First-principles data

formula  symmetry  system  functional  remark  result
pristine Ru(0001)  -  band of the Si-F stretch of F bonded to Ru and Si (mixed with the Si-F stretch of F bonded to Si; one mode per cell) at the reacting site before the step F* + SiF3* → SiF4 (earlier: SiF4 dissociates at its bond to F), cell area 1.0 nm²  r2SCAN+rVV10  such values missed their lab check in r2SCAN+rVV10  harmonic frequency 727 cm^-1
β-Si3N4  P63/m, no. 176  Hf_Si–V_N, charge 0, spin 1/2, on the N site with 3 Si at a mean 1.73 Å, about Cs symmetry, nucleus: Si with 3 N at 1.72 to 1.79 Å, 2.66 Å from the atom with the most spin  HSE06  -  Voronoi atomic spin population ρ 0.199 electrons; atomic s spin population ρs (PAW sphere) 0.035 electrons; p-orbital spin population in the atom's PAW sphere 0.068 electrons; atomic d spin population ρd (PAW sphere) 0.008 electrons